First-principles data

Formula  Symmetry  Case  Method  Result
rhombohedral BiFeO3  R3c  +3.6% biaxial strain in the (0001) plane, other dimensions held  WC  mean electron mass 4.84 electron masses
trigonal Co1 Fe3 Ni2  P3m1, No. 156  -  EAM (force field)  bulk modulus 138 GPa